Computed values

| Formula | Space group | System | Functional | Remark | Result |
|---|---|---|---|---|---|
| Y2ScInN4 | P2/m | - | AM05 | - | harmonic mean of the directional hole effective masses 0.398 m0 |
| AuPd9In2 | Cmmm | at 6 GPa | AM05 | doubtful | DOS near EF (about ±0.4 eV) 0.790 states/eV per atom |
| Ta3CN2 | Amm2 | biaxially strained by -2.4% in the (001) plane | PBEsol | - | cell parameter a 2.842 angstrom; lattice parameter b 8.933 angstrom; lattice parameter c 5.267 angstrom; mass per unit volume 14.47 g/cm3; mean nearest-neighbour (NN) spacing 2.071 angstrom; minimum first-shell coordination distance d_min of C 2.079 angstrom |
| Zn6S3Se2Te | P3m1 | - | MACE-MPA-0 (machine-learned potential) | - | enthalpy of formation -0.69 eV atom⁻¹ |
| Cu4OS | P-43m | -1% uniaxial strain along [111] | PBE | - | elastic strain energy 0.031 meV/atom |
| Cu6SeS5 | P3m1 | pressure: 1.5 GPa | r2SCAN | - | calculated energy band gap 0.00 eV |
| tetragonal Pt2Si | - | +1.5% strain along the [001] axis, no transverse cell relaxation | PBE | - | calculated energy band gap 0.00 eV |
| SnGe2Si3N8 | Pm | - | PBEsol | - | cell parameter a 7.891 angstrom; lattice parameter b 3.048 angstrom; lattice parameter c 7.984 angstrom; mass per unit volume 4.562 g/cm3; mean nearest-neighbour (NN) spacing 1.787 angstrom; cell angle beta (conventional cell) 119.3 ° |
| thortveitite-type Mn2P2O7 | C2/m | biaxially strained by -1% in the (100) plane | r2SCAN | - | largest on-site spin moment 4.566 μ_B |
| TaWSe4 | - | freestanding sheet | PBEsol | - | workfunction 5.38 eV |
| GaBN2 | Pmm2 | - | r2SCAN+rVV10 | - | cell volume per atom 11.1 Å³/atom |
| B2 CoGa | Pm-3m | biaxially strained by +2% in the (110) plane | WC | - | calculated energy band gap 0.00 eV |